First-principles data

crystal & space group & case & method & electron-phonon resistivity at 300 K [μΩ·cm] \\
\hline
hexagonal Hf$_{4}$C$_{2}$SiSn & P$\bar{6}$m2 & - & PBEsol & 20.4 \\
HfVC & Fmmm & - & r2SCAN & 45.8 \\
Ta3W & Fm-3m & on the lattice of V3W & r2SCAN & 4.5 \\
cubic Al$_{2}$ScLa & Fm$\bar{3}$m & using the LaScZn$_{2}$ cell parameters & r2SCAN & 31.4 \\
tetragonal AlPtPd$_{2}$ & P4/mmm & - & PBEsol & 5.9 \\
Lu2ZrN3 & P-3m1 & - & PBEsol & 17.7 \\
orthorhombic NbWCN & Pmma & using the TaNbCN cell parameters & PBEsol & 20.1 \\
tetragonal Pt$_{3}$Nb & I4/mmm & - & PBEsol & 15.5 \\
hexagonal LaMg$_{3}$ & P6$_{3}$/mmc & - & r2SCAN & 109.9 \\
tetragonal RhPtW & I4mm & - & PBEsol & 11.7 \\
tetragonal ordered Hf$_{0.5}$Ti$_{0.5}$Ag & P4mm & - & r2SCAN & 18.6 \\
hexagonal SnTi$_{4}$C$_{2}$Se & P$\bar{6}$m2 & - & r2SCAN & 27.9 \\
GaInAs2 & R-3m & - & PBEsol & 29.9 \\
tetragonal Cu$_{4}$NiRu & P4/mmm & - & PBEsol & 11.6 \\
tetragonal SnCuBaGe$_{2}$ & I4mm & - & PBEsol & 15.1 \\
tetragonal CoW & P4/mmm & - & r2SCAN & 7.0 \\